Simulation summary

MoSb2 in Pnnm (-1.6% isotropic strain within the (001) plane) was studied in GGA-PBE, where its theoretical band-gap energy equals 0.00 eV.
RuWO5 in I4mm (at 3 GPa) was studied in GGA-PBEsol, where its volume strain εV equals -2.630 %.